With PBE, we obtain for SnZnCu₂S₄ in I4̄ ([001] axis strained by +1.5%, remaining dimensions unchanged) a calculated bandgap of 0.00 eV.
With LDA (VWN), we obtain for AuNi2Sn in Fm-3m (on the lattice of PdNi2Sn) a calculated bandgap of 0.00 eV.